First-principles data

InGaZnO4 in the amorphous state, In atom (with a share of the trapped electrons; neighbours O at 2.09, 2.11, 2.18 and 2.39 Å; nearest metal In at 2.68 Å; 4.05 Å from the defect) at interstitial H (charge -1; as a hydroxyl; nearest metals Ga at 2.5 Å, Zn at 2.7 Å, In at 3.0 Å, In at 3.2 Å and Zn at 3.6 Å) by r2SCAN meta-GGA (remark: such values missed their lab check, which had only other elements; a learned potential made the glass; metals trap two of the electrons, and in HSE06 such forms are almost never as stable as charge +1; includes a lasting rearrangement of the glass) → quadrupole coupling C_Q of ¹¹⁵In -295 MHz, field-gradient asymmetry η 0.78